Computed values

Calculations on the etch step (*O)SiF3 + HCl(g) → *OH + SiClF3(g) (HCl breaking the last Si-O back bond; once the site has reacted with 1 HF) on α-quartz SiO2(0001) with 9.7 F per nm² (1.44 nm² cell) with HSE06-D3(BJ)//r2SCAN+rVV10 (remark: one edge is a state of the slab's back) yield a calculated thin-slab bandgap (before the etch step, surface states included) of 7.74 eV, an energy of the highest occupied state of the initial slab, referenced to vacuum of -10.19 eV, a slab conduction band minimum (CBM) including surface states, relative to vacuum, before reaction of -2.46 eV, a calculated transition-state bandgap of the thin slab with surface states of 6.59 eV, a calculated HOMO–LUMO gap of the thin slab after the step (including surface states, any gaseous product removed) of 7.43 eV and a highest occupied orbital energy ε_HOMO of the slab relative to E_vac (post-step, any volatile product removed) of -9.88 eV.
With HSE06-D3(BJ)//r2SCAN+rVV10, we obtain for the etch step (*Ge)2(*GeH)SiH + H(g) → (*Ge)(*GeH)SiH2 + *Ge• (H• breaking the Si-Ge back bond, from the Si side) on (100) surface of Si0.5Ge0.5 in the 2×1 reconstruction with one H at each end of every dimer (at a site with one Si that starts bonded to H at 1.49, Ge at 2.38, Ge at 2.39 and Ge at 2.45 Å, whose 2.39 Å bond breaks, 1.22 nm² cell) (remark: its k-points omit Γ, so the gap may be too wide; one random arrangement of the alloy) a calculated thin-slab bandgap (before the etch step, surface states included) of 2.07 eV, an energy of the highest occupied state of the initial slab, referenced to vacuum of -5.27 eV, a slab conduction band minimum (CBM) including surface states, relative to vacuum, before reaction of -3.20 eV and a calculated band gap of the thin slab with adsorbed products, including surface states of 0.96 eV.
With HSE06-D3(BJ)//r2SCAN+rVV10, we obtain for the reaction AsH3(g) + H* → AsH2* + H2(g) (exchange with a surface group; the two bonds swap partners) at a surface Si atom on H-passivated Si(111) (1.15 nm² cell) (remark: its k-points omit Γ, so the gap may be too wide) a calculated electronic gap of the thin slab model with its surface states prior to the reaction step of 1.68 eV, an energy of the slab's highest occupied state with respect to vacuum prior to reaction of -5.24 eV, a lowest unoccupied orbital energy of the unreacted slab on the vacuum scale of -3.56 eV, a calculated transition-state bandgap of the thin slab with surface states included of 1.68 eV, a calculated HOMO–LUMO gap of the thin slab after reaction (including surface states, any gaseous by-product removed) of 1.68 eV and a highest occupied orbital energy E_HOMO of the reacted slab (vacuum level at zero, any gaseous product desorbed) of -5.25 eV.
Calculations on the etch step (*N)2SiF2 + FNO(g) → (*N)SiF3 + *N(NO) (FNO breaking the Si-N back bond; once the site has reacted with 1 HF) on amorphous Si3N4 with 4.3 F and 4.3 NH per nm² (at the Si that starts bonded to F at 1.58, F at 1.58, N at 1.72 and N at 1.74 Å, whose 1.72 Å bond breaks, 1.16 nm² cell) with HSE06-D3(BJ)//r2SCAN+rVV10 (remark: its edge-sharing tetrahedra may be unusually reactive; one patch of a glass that a learned potential made; one site of one small amorphous model; the surface is metastable, as it has a lower form) yield a calculated band gap of the thin slab with adsorbed products, including surface states of 4.10 eV.